{"compound": "an Al vacancy near the interface of Al2O3 on Al0.25Ga0.75N(0001)", "system": "0.8 Å into the Al0.25Ga0.75N from interface 1, the Ga face, (0001), of Al0.25Ga0.75N against Al2O3, at a site bonded to 3 N + 1 O", "method": "DFT-HSE06", "remark": "one site in one model; this method missed its lab check", "vertical transition level relative to the valence band maximum of Al0.25Ga0.75N, q = -2 → -3 [eV]": 3.23, "E_relax after vertical transition (-2 → -3) [eV]": 0.84, "vertical transition level relative to the valence band maximum of Al0.25Ga0.75N, q = -3 → -2 [eV]": 1.72, "E_relax after vertical transition (-3 → -2) [eV]": 0.66, "ΔQ = (Σ mi ΔR_i²)^½ between charge states -2 and -3 [amu^½ Å]": 1.6}